compound & space group & case & theory & remark & result \\
\hline
zinc-blende CdTe & F-43m & As on Te's site next to a vacancy of Te, charge +1, atom: As with 4 Cd at 2.54 to 2.61 Å, part of the defect & HSE06 ΔSCF on r²SCAN geometries & such values missed their lab check & core-level As 3d binding-energy shift (relative to As on Te's site at charge -1) 0.61 eV \\
CuAu-I ordered In$_{0.5}$Ga$_{0.5}$As & No. 115 & Sc$_{\mathrm{Ga}}$, In and Ga in alternate (001) planes (the real alloy is mostly random), charge 0, atom: As with 1 Ga at 2.45 Å, 1 Sc at 2.62 Å and 2 In at 2.62 Å, 2.6 Å from the defect & HSE06 ΔSCF on r²SCAN geometries & such values missed their lab check; one k-point can split like atoms by about 0.3 eV & core-level As 3d binding-energy shift (relative to the perfect crystal) -0.27 eV \\
GaAs & - & Ga$_{\mathrm{As}}$–Se$_{\mathrm{As}}$ pair, charge -1, atom: As with 4 Ga at 2.43 to 2.48 Å, 4.0 Å from the defect & r²SCAN ΔSCF & such values missed their lab check; one k-point can split like atoms by about 0.3 eV & core-level As 3d binding-energy shift (relative to the perfect crystal) -0.38 eV; initial-state part of the As 3d shift (relative to the perfect crystal) -0.37 eV; final-state (screening) part of the As 3d shift (relative to the perfect crystal) -0.01 eV \\
Ge & - & As$_{\mathrm{Ge}}$–V$_{\mathrm{Ge}}$ pair, at the measured lattice, charge -1, atom: As with 3 Ge at 2.48 Å, part of the defect & HSE06 ΔSCF on r²SCAN geometries & such values missed their lab check; the ground state's spin is unsure; one k-point can split like atoms by about 0.3 eV & core-level As 3d binding-energy shift (relative to As on Ge's site at charge +1) -1.14 eV \\
Al$_{2}$O$_{3}$/In$_{0.5}$Ga$_{0.5}$As(110) & - & As atom (bonded to 2 Ga at 2.44 to 2.47 Å and 1 In at 2.63 Å; 1.6 Å from the defect's centre; 0.6 Å into the In0.5Ga0.5As from the interface) at an As dangling bond (backed by two Ga and one In) with added F (charge -2; 1.7 Å into the In0.5Ga0.5As from the interface) in a stack & PBEsol ΔSCF on HSE06 geometries & atoms' shifts narrowly missed their lab check; one small model of the interface; the alloy is an ordered stand-in; the passivant doesn't stay bonded at the defect; the defect has rebonded away from its first site & core-level As 3d binding-energy shift (relative to the mean line inside the In0.5Ga0.5As without the defect) -0.76 eV; initial-state part of the As 3d shift (relative to the mean line inside the In0.5Ga0.5As without the defect) -0.91 eV; final-state (screening) part of the As 3d shift (relative to the mean line inside the In0.5Ga0.5As without the defect) 0.15 eV \\
Al$_{2}$O$_{3}$/As-terminated GaAs(001) & - & As atom (bonded to 2 Ga at 2.48 to 2.54 Å and 1 As at 2.48 Å; 0.0 Å from the defect's centre; 1.2 Å into the GaAs from the interface) at an As dangling bond (backed by two Ga and one As) (charge -1; 1.2 Å into the GaAs from the interface) in a stack & r²SCAN ΔSCF on HSE06 geometries & atoms' shifts narrowly missed their lab check; one small model of the interface & core-level As 3d binding-energy shift (relative to the same atom without the defect) -1.33 eV \\